- KHS (space group Pmc2<sub>1</sub>), Se at the S position (site 2 of 2), 1 out of 8: TPSS (remark: doubtful: it includes the strain energy of another functional's geometry) ΔE<sub>sub</sub> 0.25 eV
- ZrWMo2S8 (space group P3m1), Bi substituting for Mo (site 2 of 2), 1 in 8: rVV10 ΔE<sub>sub</sub> 5.00 eV
- Cr2GaC MAX phase (space group P63/mmc), Ni substituting for Ga, 1 in 8: r²SCAN ΔE<sub>sub</sub> 0.69 eV
- SrYCuSeTe<sub>2</sub> (space group Cmcm), Ni at the Cu position, 1 out of 6: HSE (remark: doubtful: it includes the strain energy of another functional's geometry) ΔE<sub>sub</sub> -0.06 eV
- clinopyroxene MgGeO3 (space group C2/c), S substituting for O (site 2 of 3), 1 in 24: r²SCAN ΔE<sub>sub</sub> 3.78 eV
- LiCdInSe3 (space group Cm), Cl substituting for Se (next to 1 Cd, 2 In and 1 Li), 1 in 18: SCAN+rVV10 (remark: doubtful: it includes the strain energy of another functional's geometry) ΔE<sub>sub</sub> 0.40 eV
- TiWCo<sub>3</sub>Al<sub>3</sub> (space group P-4m2), Mn at the W position, 1 out of 4: r²SCAN ΔE<sub>sub</sub> -0.90 eV
- Mg<sub>3</sub>Pd<sub>4</sub>Al<sub>2</sub> (space group P-3m1), Ag at the Pd position (8-fold site), 1 out of 16: N12 (remark: doubtful: it includes the strain energy of another functional's geometry) ΔE<sub>sub</sub> 1.35 eV
- Cd<sub>2</sub>Hg<sub>2</sub>Se<sub>3</sub>Te (space group P3m1), Sb at the Se position (next to 1 Cd and 3 Hg), 1 out of 12: vdW-DF3-opt1 ΔE<sub>sub</sub> 1.27 eV
- Cd4ZnS4Se (space group Imm2), Ag substituting for Cd (site 4 of 4), 1 in 12: r²SCAN ΔE<sub>sub</sub> 2.29 eV
- LaP2 (space group Cc), Sr substituting for La (site 3 of 4), 1 in 8: SevenNet-0+D3(BJ) (machine-learned potential) ΔE<sub>sub</sub> 1.10 eV
- PdZnF6 (space group R-3), Ga substituting for Zn, 1 in 4: r²SCAN ΔE<sub>sub</sub> -1.41 eV
- BaZn3Ga4 (space group P4/mmm), Ge substituting for Ga, 1 in 16: HSE (remark: doubtful: it includes the strain energy of another functional's geometry) ΔE<sub>sub</sub> 0.10 eV
- NbW<sub>4</sub>Mo (space group C2/m), Ta at the W position (next to 2 Mo, 1 Nb and 5 W), 1 out of 24: MACE-MPA-0 (machine-learned potential) ΔE<sub>sub</sub> -0.33 eV
- CaZr<sub>2</sub>TeO<sub>8</sub> (space group Cmmm), Cl at the O position (next to 1 Ca, 1 Te and 1 Zr), 1 out of 16: SevenNet-0+D3(BJ) (machine-learned potential) ΔE<sub>sub</sub> 1.94 eV
- ScZrRuCo (space group P4mm), La at the Sc position, 1 out of 8: PET-OMat-S (machine-learned potential) ΔE<sub>sub</sub> 1.55 eV